Computed values

formula	space group	method	remark	formation energy from the elements [eV/atom]
Na2CdPb	F-43m	LDA	-	-0.2
Fe3Ni3Ga2	Fmmm	PET-OMat-S (machine-learned potential)	doubtful: it relaxed to a cell whose proportions differ from the given one's by over 8%	-0.2
YAuZnIn	F-43m	r²SCAN	-	-0.6
MgHf2Ti	P4/mmm	PET-MAD-S 1.6 (machine-learned potential)	-	0.1
CaZnPtGe2	I-4m2	HSE	doubtful: it includes the strain energy of another functional's geometry	-0.6
Sc4AgZn	P4/mmm	r²SCAN	-	-0.2
antimony oxysulfide (Sb2OS2)	Cmc21	rVV10	-	-0.7
InAl4As4Sb	Imm2	r²SCAN	-	-0.5
Ga3Sb2	P-3m1	PET-MAD-S 1.6 (machine-learned potential)	-	0.1
RbKCaH4	I4mm	r²SCAN+D3(BJ)	-	-0.5
Cd2Sn2P3Sb	C2	MS2	doubtful: it includes the strain energy of another functional's geometry	0.0
HfZrZn2	P4mm	LDA	-	-0.2